Computed values

Within RPBE-D3//r2SCAN+rVV10, atomic N adsorbed on α-cristobalite SiO2(101) with 2.4 OSiMe3 and 2.4 OH per nm² (adsorbate loading of 0.61 per nm²) (remark: not checked against measurements; one of several forms of this termination; at best metastable, as a reacted form is lower in r2SCAN+rVV10) is found to have an adsorption energy, defined as E(adsorbate/surface) − E(surface) − E(free adsorbate) of -0.11 eV and a ΔE$_{ads}$ relative to ½ N$_{2}$(g) of 4.95 eV.
HfCl4 adsorbed on fluorinated monoclinic HfO2(001), with 7.6 bridging F per nm² (coverage 0.95 per nm², intact) was studied in r2SCAN+rVV10 (remark: not checked against measurements; one of several forms of this termination; the surface is metastable, as it has a lower form), where its adsorption energy, defined as E(adsorbate/surface) − E(surface) − E(free adsorbate) equals -2.53 eV.
SiF$_{4}$* on Si-precovered Mo(110), 14.3 Si nm⁻² (supercell area of 1.12 nm²) was studied in rev-vdW-DF2 (remark: this method missed its lab check on clean surfaces), where its energy of adsorption (negative = exothermic) equals -0.22 eV and its change in adsorbate binding energy from the clean surface (positive = weakened, negative = strengthened) equals 0.00 eV.
Within r2SCAN+rVV10, ethylene glycol adsorbed on hydroxylated α-Al2O3(0001), with 15.3 bridging OH per nm² (adsorbed as the whole molecule, 0.73 per square nanometre) (remark: not checked against measurements) is found to have an adsorption energy, defined as E(adsorbate/surface) − E(surface) − E(free adsorbate) of -1.03 eV.
Within ωB97M-V//r2SCAN+rVV10, HNMe2 adsorbed on bare AlN(10-10) (coverage 1.08 per nm², intact) (remark: not checked against measurements) is found to have an adsorption energy, defined as E(adsorbate/surface) − E(surface) − E(free adsorbate) of -2.30 eV.
Within r2SCAN+rVV10, SiCl4 adsorbed on Ru(0001), with a quarter layer of O in hcp hollows (2×2) (coverage 0.99 per nm², intact) (remark: not checked against measurements; at best metastable, as a reacted form is lower in r2SCAN+rVV10) is found to have an adsorption energy, defined as E(adsorbate/surface) − E(surface) − E(free adsorbate) of -0.79 eV.
Within ωB97M-V//r2SCAN+rVV10, SiH$_{3}$(NiPr$_{2}$) on the bare (101) surface of anatase TiO$_{2}$ (adsorbed as the whole molecule, 0.86 per square nanometre) (remark: not checked against measurements) is found to have an adsorption energy, defined as E(adsorbate/surface) − E(surface) − E(free adsorbate) of -0.91 eV.
Pt(CH3)2(cod) adsorbed on Si-terminated PtSi(011) (axes b < a < c) (cod: 1,5-cyclooctadiene) was studied in r2SCAN+rVV10//rev-vdW-DF2 (remark: the same calculation in rev-vdW-DF2 missed its lab check), where its energy of adsorption (negative = exothermic) equals -2.50 eV and its formation energy referenced to solid Pt and gas-phase CH$_{4}$ and H$_{2}$ equals 8.54 eV.
In(NMe2)3 adsorbed on bare Cu(111) (adsorbed as the whole molecule, 0.67 per square nanometre) was studied in rev-vdW-DF2 (remark: the same calculation in r2SCAN+rVV10 missed its lab check; counts from the monomer, though the vapour can be largely dimers), where its adsorption energy, defined as E(adsorbate/surface) − E(surface) − E(free adsorbate) equals -2.60 eV.
SiMe3(OMe) adsorbed on TiN(111), with a full layer of O in the places of the next N, and H on one O in three (adsorbed as the whole molecule, 1.08 per square nanometre) was studied in r2SCAN+rVV10 (remark: not checked against measurements; an idealized termination), where its adsorption energy, defined as E(adsorbate/surface) − E(surface) − E(free adsorbate) equals -0.90 eV.
HF adsorbed on bare Pd(111) (coverage 0.95 per nm², intact) was studied in vdW-DF2 (remark: the same calculation in r2SCAN+rVV10 missed its lab check), where its adsorption energy, defined as E(adsorbate/surface) − E(surface) − E(free adsorbate) equals -0.17 eV.
Within ωB97M-V//r2SCAN+rVV10, dicobalt hexacarbonyl tert-butylacetylene adsorbed on β-Si3N4(0001) with 6.0 F and 6.0 NH per nm² (coverage 0.67 per nm², intact) (remark: not checked against measurements) is found to have an adsorption energy, defined as E(adsorbate/surface) − E(surface) − E(free adsorbate) of -0.95 eV.
Within RPBE//rev-vdW-DF2, Ta(CH$_{3}$)$_{3}$Cl$_{2}$ adsorbed on the Si-terminated TaSi$_{2}$(10$\bar{1}$2) surface (remark: the same calculation in rev-vdW-DF2 missed its lab check) is found to have an energy of adsorption (negative = exothermic) of 0.88 eV and a reaction energy to form it from solid tantalum and gaseous CH$_{4}$, HCl and H$_{2}$ of 1.94 eV.
Within RPBE-D3//r2SCAN+rVV10, SiCl2 adsorbed on bare Ge(100), with buckled dimers (p(2×2)) (coverage 0.78 per nm², intact) (remark: the same calculation in r2SCAN+rVV10 missed its lab check) is found to have an adsorption energy, defined as E(adsorbate/surface) − E(surface) − E(free adsorbate) of -1.78 eV.
Within rev-vdW-DF2, H$_{2}$* on B-precovered Ir(111), 23.3 B nm⁻² (supercell area of 1.03 nm²) (remark: this method missed its lab check on clean surfaces; the search may have missed a lower arrangement of the layer) is found to have an energy of adsorption (negative = exothermic) of -0.09 eV and a change in adsorbate binding energy from the clean surface (positive = weakened, negative = strengthened) of -0.04 eV.
H$_{2}$O* on RuAl(100) (Al-terminated) with 20.5 O per nm² pre-adsorbed (supercell area of 1.07 nm²) was studied in optB88-vdW//rev-vdW-DF2 (remark: the same calculation in rev-vdW-DF2 missed its lab check on clean surfaces; the surface itself rearranges; the layer has a lower arrangement that the search missed; may include a further rebuilding of the surface), where its energy of adsorption (negative = exothermic) equals -1.27 eV and its change in adsorbate binding energy from the clean surface (positive = weakened, negative = strengthened) equals -0.67 eV.